Crystal  Space group  Functional  Remark  Calculated E_g [eV]
CaBi2S4  R-3m  r²SCAN+rVV10  -  1.5
TlAcUO6  P-31c, #163  hybrid DFT (HSE06)  -  3.5
NaPmIn2I6  R3  hybrid DFT (HSE06)  4f levels left out  3.2
NaAgPdCl6  P42nm, #102  hybrid DFT (HSE06)  -  1.3